According to DFT-r2SCAN, TlAg(BF4)2 in R-3 has an electrons per atom (filled shells, Tl 6s) of 1.9, a band centre from the valence band top (filled shells, Tl 6s) of -2.19 eV, an electrons per atom (filled shells, Tl 6p) of 0.3, a band centre from the valence band top (filled shells, Tl 6p) of -4.43 eV, an electrons per atom (filled shells, Ag 4d) of 10 and a band centre from the valence band top (filled shells, Ag 4d) of -0.40 eV.

According to DFT-r2SCAN, Ag2Pd9Mo in P4/mmm, tetragonal has a width of hyperbolic range of 0.00 eV and a mean interband ε2 from 800 to 2500 nm of 62.

At the DFT-r2SCAN level, Y4CuTe in Pnma shows a net magnetic moment of 0.29 μB per atom.

According to DFT-HSE06, 1T-CrS2 has a calculated band gap of 0.00 eV.

At the DFT-r2SCAN level, SnGa6In in Amm2, orthorhombic shows a density of 6.55 g/cm³.

According to DFT-r2SCAN, Ce2MgCu2 in P4/mbm has a mean Bader basin volume (Ce) of 24.2 Å³, a mean Bader basin volume (Mg) of 16.4 Å³ and a mean Bader basin volume (Cu) of 26.1 Å³.

At the r²SCAN+rVV10 level, C18H10F4 in P-1, triclinic shows an electrons per atom (filled shells, C 2p) of 2.7, a band centre from the valence band top (filled shells, C 2p) of -5.35 eV, an electrons per atom (filled shells, H 1s) of 0.7, a band centre from the valence band top (filled shells, H 1s) of -6.42 eV, an electrons per atom (filled shells, F 2p) of 5.3 and a band centre from the valence band top (filled shells, F 2p) of -6.50 eV.

At the DFT-r2SCAN level, Y2InGa2 in P4/mbm shows an absorption of a small sphere in water (400 to 700 nm) of 14 μm²/μm³ and an absorption of a small sphere in water (700 to 1350 nm) of 5.6 μm²/μm³.

According to DFT-HSE06, Zn2NaCs3H8 in P-3m1, trigonal has a calculated least direct gap of 4.80 eV and a calculated band gap with spin-orbit coupling of 4.80 eV.

At the DFT-r2SCAN level, Ru2LaB6 in Immm, orthorhombic (remark: metallic, and in good metals electrons carry most of the heat) shows a bulk over shear modulus of 1.74, a longitudinal sound speed of 7.69 km/s, a transverse sound speed of 4.39 km/s, a mean sound speed of 4.88 km/s, a Debye temperature of 667 K and a minimum lattice thermal conductivity of 1.9 W/(m K).

According to DFT-r2SCAN, SnCaLiN in I4mm, tetragonal has a quadrupole coupling size (Ca) of 6.97 MHz, a highest NQR line (Ca) of 1.49 MHz, a field gradient Vzz (Sn) of -13.2 ×10²¹ V/m², a field gradient's asymmetry (Sn) of 0.00, a field gradient Vzz (N) of 5.62 ×10²¹ V/m² and a field gradient's asymmetry (N) of 0.00.

According to DFT-r2SCAN, TiGeSe in P4/nmm, tetragonal has a nearest neighbours (Ge–Ge) of 2.54 Å and a nearest neighbours (Ti–Se) of 2.70 Å.

At the DFT-r2SCAN level, PdCs2Cl2F4 in I4/mmm, tetragonal shows a quadrupole coupling size (Cl) of 53.0 MHz, a highest NQR line (Cl) of 26.5 MHz, a field gradient Vzz (F) of 21.3 ×10²¹ V/m² and a field gradient's asymmetry (F) of 0.06.

According to r²SCAN+rVV10, Cs2AgAsSe4 in P-1 has an energy above hull of 4 meV/atom, a cohesive energy of 3.06 eV/atom and a density of 4.81 g/cm³.

According to r²SCAN shifted to the HSE06 gap, NaY2SbO6 in R3 has a refractive index at long wavelengths of 1.83, an electronic permittivity of 3.36, a refractive index at 589 nm of 1.86, a birefringence at long wavelengths of 0.032, a birefringence at 589 nm of 0.033 and a Abbe number of 45.

According to DFT-r2SCAN, Ir7Sc4Ge6 in Im-3m, cubic has a calculated band gap of 0.00 eV.